- Tl(0001)/RhSi(001): r2SCAN+rVV10 work of separation 1.39 J/m², work of adhesion (at most twice the metal's surface energy) 0.94 J/m², contact angle 0 degrees, spacing 2.31 Å
- Cr(110)/Li<sub>2</sub>SiO<sub>3</sub>(100): r2SCAN+rVV10 (remark: this method failed a lab check: a work of adhesion's change between two substrates) work of separation 0.77 J/m², work of adhesion (at most twice the metal's surface energy) 0.77 J/m², contact angle 139 degrees